Computed values

| Crystal | Symmetry | Method | Density of states within about 0.2 eV of the Fermi level [states/eV per atom] | Shear modulus (Hill average) [GPa] | Young's modulus (Hill average) [GPa] | Elastic constant C11 [GPa] | Elastic constant C12 [GPa] | Elastic constant C13 [GPa] |
|---|---|---|---|---|---|---|---|---|
| hexagonal Sc2Sn | P6_3/mmc | DFT (PBEsol) | 1.514 | 39.79 | 102.0 | 137.2 | 80.29 | 29.24 |